* Au₂Cu in I4/mmm, No. 139, (001) surface plane, 22.9 Å film: r²SCAN E_surf 0.8 J m-2
* Hf₅MnRh₄ in P4/mmm, No. 123, (101) surface plane, 9.4 Å film: r²SCAN E_surf 2.5 J m-2